First-principles data

| formula | space group | case | functional | remark | result |
|---|---|---|---|---|---|
| monoclinic CaMg2Ga2N4 | Cm | free holes | HSE06 + SOC | - | Seebeck coefficient at 600 K (doping 1e+18 per cm³) 798 μV/K; Seebeck coefficient at 600 K (doping 1e+19 per cm³) 600 μV/K; Seebeck coefficient at 600 K (doping 1e+20 per cm³) 402 μV/K; Seebeck coefficient at 600 K (doping 1e+21 per cm³) 207 μV/K |
| changoite (Na2Zn(SO4)2·4H2O) | - | - | DFT (r2SCAN) | - | mean phonon frequency (Na) 178 cm-1; mean phonon frequency (Zn) 161 cm-1; mean phonon frequency (H) 1704 cm-1; mean phonon frequency (S) 676 cm-1; mean phonon frequency (O) 472 cm-1 |
| half-Heusler MgPtSb | - | - | DFT (r2SCAN) | without LO-TO splitting | highest zone-center phonon 238 cm⁻¹ |
| hexagonal TiMn2 | P6_3/mmc | - | DFT (r2SCAN) | - | percent change of axes for 1 percent of volume (a) 0.35; percent change of axes for 1 percent of volume (c) 0.31 |